* rhombohedral Ga6NP4As in R3, rhombohedral: GAM direction-averaged hole mass mh (harmonic mean) 0.219 m_0
* rhombohedral HfGa2MgO6 in R3, rhombohedral: DFT-PBEsol (remark: doubtful) direction-averaged hole mass mh (harmonic mean) 2.322 m_0
* orthorhombic BiLi2K in Pmmn, orthorhombic: DFT-PBEsol direction-averaged hole mass mh (harmonic mean) 0.156 m_0, Hill shear modulus 10.73 GPa, E_VRH 26.33 GPa, highest Γ-point phonon frequency of the simulation cell 374.6 cm^-1, ν (Hill average) 0.227, longitudinal wave velocity of the polycrystalline aggregate 2.808 km/s
* MgCd4SSe4 in R3m: DFT-r2SCAN direction-averaged hole mass mh (harmonic mean) 0.349 m_0
* rhombohedral SnCu2Br6 in R-3, rhombohedral: r2SCAN+D3(BJ)-ATM (remark: doubtful) direction-averaged hole mass mh (harmonic mean) 2.875 m_0
* trigonal Ca2BaS3 in P-3m1, trigonal: DFT-r2SCAN direction-averaged hole mass mh (harmonic mean) 0.589 m_0
* monoclinic Si2SeS3 in C2, monoclinic: DFT-r2SCAN direction-averaged hole mass mh (harmonic mean) 1.250 m_0, highest Γ-point phonon frequency of the simulation cell 538.7 cm^-1, ΔH_mix relative to SiS2 (I-42d) and SiSe2 (I-42d) 5.728 meV/atom
* cubic BSbO4 in F-43m, cubic: WC (remark: doubtful) direction-averaged hole mass mh (harmonic mean) 2.090 m_0